(100)-oriented Si0.5Ge0.5 with a bare surface (tilted dimers, p(2×2) superstructure), surface Si atom (bonded to 2 Si and Ge, and to N of the adsorbate; 0.7 Å below the adsorbate-free surface's top heavy atom) beside intact adsorbed N2H4, adsorbed at an areal density of 0.82/nm² by r2SCAN+rVV10 (remark: one random arrangement of the alloy) → bond length Si-Si 2.36 Å, bond length Si-Ge 2.51 Å, bond length Si-N (to the adsorbate) 1.94 Å